First-principles data

formula; space group; case; theory; remark; result; expt.
CV2; P-3m1; +2% uniaxial strain along [0001]; r²SCAN; -; "average DOS within approximately ±0.2 eV of the Fermi level 0.395 states/eV per atom; average Fermi velocity 2.306 10⁵ m/s; E_strain 5.677 meV per atom; uniaxial stress (tension positive) 8.398 GPa"; -
Al2BAs3; P3m1, No. 156; -0.5% uniaxial strain along [0001]; PBEsol; -; "lowest optical phonon frequency at Γ (imaginary shown as negative) 61.03 cm⁻¹; orientation-averaged phonon thermal conductivity at 300 K 28.90 W/(m·K); basal-plane (⊥ c) lattice thermal conductivity at T = 300 K 31.06 W/(m·K); c-axis lattice thermal conductivity at 300 K 24.58 W/(m·K); directionally averaged lattice thermal conductivity at 300 K without isotope scattering 29.07 W/(m·K)"; -
Ga2AlPN2; Imm2, No. 44; -; PET-OMAD-S (machine-learned potential); -; K_0 136 GPa; -
TaPt2Se4Te2; C2/m, No. 12; -; rVV10; without LO-TO splitting; top zone-centre optical mode 189 cm⁻¹; -
ordered Hf1.5Ti0.5Rh; P4mm, No. 99; -2.25% biaxial strain in the (001) plane; LDA+SOC; -; average DOS within approximately ±0.2 eV of the Fermi level 0.666 states/eV per atom; -
YScIn2N4; P4/mmm; +3.6% biaxial strain in the (001) plane, other dimensions held; MS-PBEl; -; "E_strain 34.05 meV per atom; average in-plane normal stress (+ tensile, − compressive) 11.49 GPa"; -
monoclinic LaS2; -; -; r2SCANh; -; calculated smallest direct gap 1.944 eV; -
LiAlSi2O6; C222, No. 21; -; HSE06; -; E_form -3.0 eV per atom; LiAlSi2O6 (α-spodumene, C2/c): formation enthalpy -3055 kJ/mol
CsNaCdSe2; I-4m2; -; r2SCAN-L; -; mean atomic volume 31 Å³/atom; -
LiTlO; R-3m, No. 166; -; rev-vdW-DF2; -; "C33 45.84 GPa; C44 12.87 GPa; Hill-averaged Poisson ratio 0.265"; -
LuAl; Pm-3m, No. 221; -; PBEsol; -; mean atomic volume 21 Å³/atom; -
NbV3C4; Pm-3m, No. 221; -; HSE06; -; "Hill-averaged Poisson ratio 0.201; longitudinal sound velocity v_l (polycrystalline) 10.14 km/s; polycrystalline transverse sound velocity 6.204 km/s; Debye characteristic temperature from elastic data 967.3 K"; -
AgInSn; P4_2/mmc, No. 131; -; HISS; -; average DOS within approximately ±0.2 eV of the Fermi level 0.360 states/eV per atom; -
Ti2AlCu; P4/mmm, No. 123; -; HSE12; -; calculated bandgap energy 0.0 eV; -
CdCuSi; F-43m, No. 216; -; r²SCAN; -; "average DOS within approximately ±0.2 eV of the Fermi level 0.327 states/eV per atom; average Fermi velocity 10.36 10⁵ m/s; directionally averaged bare plasma frequency 7.413 eV; ρ_0λ averaged over transport directions 9.745 10⁻¹⁶ Ω m²"; -
Zr2SbS; R3m, No. 160; -; HSE12s+SOC; -; "average DOS within approximately ±0.2 eV of the Fermi level 0.495 states/eV per atom; average Fermi velocity 5.457 10⁵ m/s"; -